formula, symmetry, case, functional, remark, result
trigonal K2GeF6, -, potassium vacancy (V_K), r2SCAN with HSE06 band edges, further charges may be stable, unpaired-electron count n_unp at a net charge of 0 1; unpaired-electron count n_unp at a net charge of -1 0.00
zinc-blende InAs, F-43m, interstitial In, r2SCAN+rVV10 with HSE06 band edges, further charges may be stable, unpaired-electron count n_unp at a net charge of +2 1
K4GeSe4, "P-43n, No. 218", "germanium vacancy (V_Ge), site 6c at 0.25 0.5 0", r2SCAN+rVV10 with HSE06 band edges, further charges may be stable, unpaired-electron count n_unp at a net charge of +2 0.00; unpaired-electron count n_unp at a net charge of +1 1; unpaired-electron count n_unp at a net charge of 0 0.00; unpaired-electron count n_unp at a net charge of -2 0.00
Sr2V2O7, C2/m, Si on V's site, r2SCAN with HSE06 band edges, further charges may be stable, unpaired-electron count n_unp at a net charge of 0 1; unpaired-electron count n_unp at a net charge of -1 0.00
Y6MoO12, R-3, "N on O's site, site 18f at 0.04 0.18 0.89", r2SCAN with HSE06 band edges, -, unpaired-electron count n_unp at a net charge of +3 2; unpaired-electron count n_unp at a net charge of +2 1; unpaired-electron count n_unp at a net charge of +1 0.00; unpaired-electron count n_unp at a net charge of -1 0.00
MgBeSn2As4, "I-4, No. 82", "vanadium-for-tin substitution, site 2d at 0 0.5 0.75", r2SCAN+rVV10 with HSE06 band edges, -, unpaired-electron count n_unp at a net charge of +1 0.00; unpaired-electron count n_unp at a net charge of 0 1; unpaired-electron count n_unp at a net charge of -1 2
Bi3(TeO6)(BO3), "P63, No. 173", "nitrogen-for-oxygen substitution (N_O), site 6c at 0.12 0.58 0.72", r2SCAN with HSE06 band edges, -, unpaired-electron count n_unp at a net charge of +3 0.00; unpaired-electron count n_unp at a net charge of +2 1; unpaired-electron count n_unp at a net charge of 0 1; unpaired-electron count n_unp at a net charge of -1 0.00
SrSeO3, P21/c, Sr vacancy, r2SCAN+rVV10 with HSE06 band edges, -, unpaired-electron count n_unp at a net charge of +2 2; unpaired-electron count n_unp at a net charge of -1 1; unpaired-electron count n_unp at a net charge of -2 0.00